Calculated properties

Calculations on an O atom (neighbours Ga at 1.91 Å (which has 4 O), Zn at 1.92 Å (2 O), Zn at 2.12 Å (4 O), In at 2.27 Å (6 O); 3.37 Å from the defect) at an O vacancy holding one H (charge 0; as H on metal; the missing O was bonded to 1 In and 2 Zn; nearest metals Zn at 1.5 Å, Zn at 2.2 Å, In at 2.3 Å, Ga at 3.0 Å and Zn at 3.4 Å) in amorphous InGaZnO4 with a low mass density of 5.53 g cm⁻³ with r2SCAN meta-GGA (remark: a learned potential made the glass; it may ionize in a larger cell; this form is never the stable one in HSE06) yield a s-orbital spin population in the atom's PAW sphere of 0.006 electrons and a p contribution to the atom's net spin in its projector augmented-wave (PAW) sphere of 0.032 electrons.